DFT results

| crystal | case | theory | work function [eV] |
|---|---|---|---|
| cubic Sc₃In | (111) surface plane, Sc₃In-terminated, with Sc₃In beneath | r2SCAN meta-GGA | 3.82 |
| Heusler Co₂MnGa | (100) surface plane, MnGa-terminated, with 2 Co beneath | r2SCAN meta-GGA | 3.76 |